r²SCAN+D3(BJ) run on beta-gallium selenide (space group P6_3/mmc) finished: strong optical absorption onset E_onset at 10 μm⁻¹ = 3.143 eV, reflectance R at λ = 589 nm = 24.75 %, real part of the complex refractive index at 589 nm = 2.979, extinction coefficient k at 589 nm = 0.050, real part of the complex refractive index at 193 nm = 1.856, extinction coefficient k at 193 nm = 2.021 [experimental value: GaSe (phase not stated): refractive index = 2.94 (at 589 nm)]
evGW0@PBEsol run on Al8N2AsP3Sb2 (space group C2) finished: strong optical absorption onset E_onset at 10 μm⁻¹ = 2.558 eV, reflectance R at λ = 589 nm = 30.04 %, real part of the complex refractive index at 589 nm = 3.425, extinction coefficient k at 589 nm = 0.008, real part of the complex refractive index at 193 nm = 1.789, extinction coefficient k at 193 nm = 2.582
HSE12 run on Ta3SBr7 (space group Cm) finished: strong optical absorption onset E_onset at 10 μm⁻¹ = 1.986 eV, reflectance R at λ = 589 nm = 25.55 %, real part of the complex refractive index at 589 nm = 2.765, extinction coefficient k at 589 nm = 0.826, real part of the complex refractive index at 193 nm = 2.302, extinction coefficient k at 193 nm = 0.801
r2SCAN run on ordered Al0.75Ga0.25O (space group C2), under biaxial strain of +1% in the (001) plane finished: strong optical absorption onset E_onset at 10 μm⁻¹ = 3.015 eV, reflectance R at λ = 589 nm = 13.61 %, real part of the complex refractive index at 589 nm = 2.169, extinction coefficient k at 589 nm = 0.000, real part of the complex refractive index at 193 nm = 1.917, extinction coefficient k at 193 nm = 0.705
rev-vdW-DF2 run on SnAsS3 (space group C2/m) finished: strong optical absorption onset E_onset at 10 μm⁻¹ = 1.691 eV, reflectance R at λ = 589 nm = 41.28 %, real part of the complex refractive index at 589 nm = 4.111, extinction coefficient k at 193 nm = 1.962
r2SCAN run on ZnN6 (space group C2), at 2 GPa finished: strong optical absorption onset E_onset at 10 μm⁻¹ = 4.214 eV, reflectance R at λ = 589 nm = 12.61 %, real part of the complex refractive index at 589 nm = 2.101, extinction coefficient k at 589 nm = 0.000, real part of the complex refractive index at 193 nm = 1.424, extinction coefficient k at 193 nm = 2.376
r²SCAN+rVV10 run on Pb5HgS3Te3 (space group P3m1) finished: strong optical absorption onset E_onset at 10 μm⁻¹ = 1.105 eV, reflectance R at λ = 589 nm = 53.10 %, real part of the complex refractive index at 589 nm = 5.261, extinction coefficient k at 589 nm = 2.381, real part of the complex refractive index at 193 nm = 1.223, extinction coefficient k at 193 nm = 1.570
rVV10 run on Xe (space group P63/mmc) finished: strong optical absorption onset E_onset at 10 μm⁻¹ = 6.611 eV, reflectance R at λ = 589 nm = 6.814 %, real part of the complex refractive index at 589 nm = 1.706, extinction coefficient k at 589 nm = 0.000, real part of the complex refractive index at 193 nm = 2.184, extinction coefficient k at 193 nm = 0.133 [experimental value: Xe (solid, Fm-3m): refractive index = 1.49 (40 K)]
r2SCAN run on Ag2CdSiS2Se2 (space group C2) finished: strong optical absorption onset E_onset at 10 μm⁻¹ = 2.792 eV, reflectance R at λ = 589 nm = 22.73 %, real part of the complex refractive index at 589 nm = 2.810, extinction coefficient k at 589 nm = 0.173, real part of the complex refractive index at 193 nm = 2.210, extinction coefficient k at 193 nm = 1.518
PBEsol run on Cd2Sn2S3Te (space group Cm), at the lattice parameters of Pb2Sn2S3Te finished: strong optical absorption onset E_onset at 10 μm⁻¹ = 1.262 eV, reflectance R at λ = 589 nm = 43.87 %, real part of the complex refractive index at 589 nm = 3.712, extinction coefficient k at 589 nm = 2.062, real part of the complex refractive index at 193 nm = 1.305, extinction coefficient k at 193 nm = 1.695
HSE06 run on AlIn2GaN4 (space group I-4) finished: strong optical absorption onset E_onset at 10 μm⁻¹ = 3.122 eV, reflectance R at λ = 589 nm = 19.74 %, real part of the complex refractive index at 589 nm = 2.597, extinction coefficient k at 589 nm = 0.072, real part of the complex refractive index at 193 nm = 2.579, extinction coefficient k at 193 nm = 1.014
HSE06 run on ZrTeF2 (space group Pmmn) finished: strong optical absorption onset E_onset at 10 μm⁻¹ = 2.305 eV, reflectance R at λ = 589 nm = 34.17 %, real part of the complex refractive index at 589 nm = 3.803, extinction coefficient k at 589 nm = 0.202, real part of the complex refractive index at 193 nm = 1.385, extinction coefficient k at 193 nm = 1.565